crystal; system; functional; remark; result
amorphous SiO2 slab terminated with OH at an areal density of 4.1 nm⁻²; "etch step (*O)2Si(OH)2 + HF(g) → (*O)SiF(OH)2 + *OH (HF breaking the Si-O back bond; once the site has reacted with 1 H2O), surface Si with pre-reaction bonds to O of 1.61, 1.63, 1.63 and 1.63 Å, of which the 1.63 Å one breaks, lateral cell area 1.45 nm²"; transition-state theory on r2SCAN+rVV10; "this method missed its lab check on barriers; one patch of a glass that a learned potential made; one site of one small amorphous model; the surface is metastable, as it has a lower form"; "log10 of the rate of crossing the barrier in s⁻¹ (from the gas at 1 Torr, per free site, 250 °C) -4.2; log10 of the rate of crossing the barrier in s⁻¹ (from the gas at 1 Torr, per free site, 600 °C) -1.7; log10 of the rate constant of crossing the barrier in s⁻¹ (from the adsorbed state, 25 °C) -9.0; log10 of the rate constant of crossing the barrier in s⁻¹ (from the adsorbed state, 250 °C) -0.1; log10 of the rate constant of crossing the barrier in s⁻¹ (from the adsorbed state, 600 °C) 4.6"
clean Si(001) 2×1 surface, four-dimer cell; reaction GeH4(g) → GeH3* + H* (dissociative adsorption) at the two atoms of one dimer (bare Si and bare Si), slab model with a 1.18 nm² lateral cell; transition-state theory on HSE06-D3(BJ)//r2SCAN+rVV10; r2SCAN+rVV10 missed its lab check on barriers; "log10 of the rate of crossing the barrier in s⁻¹ (from the gas at 1 Torr, per free site, 400 °C) 3.9; log10 of the rate of crossing the barrier in s⁻¹ (from the gas at 1 Torr, per free site, 600 °C) 3.7; log10 of the rate of crossing the barrier in s⁻¹ (from the gas at 1 Torr, per free site, 800 °C) 3.6; log10 of the rate of crossing the barrier in s⁻¹ (from the gas at 1 Torr, per free site, 1000 °C) 3.6; log10 of the rate constant of crossing the barrier in s⁻¹ (from the adsorbed state, 400 °C) 9.5; log10 of the rate constant of crossing the barrier in s⁻¹ (from the adsorbed state, 600 °C) 10.1"